Simulation summary

Mg3Cu2In in #123, under biaxial strain of -0.75% in the (001) plane / MS0 / electronic DOS in a window of about ±0.2 eV centered on the Fermi energy 0.292 states/eV per atom